Simulation summary

NiPdGeSi (space group Pm) (SL with (m, n) = (1, 1)) was studied in PBE, where its average distance between Pd and its 6 nearest neighbours equals 2.546 angstrom and its average distance between Ni and its 6 nearest neighbours equals 2.426 angstrom.

Within r2SCAN, SrPdPt (space group Imma) (SL with (m, n) = (1, 1)) is found to have an average distance between Pd and its 6 nearest neighbours of 2.779 angstrom.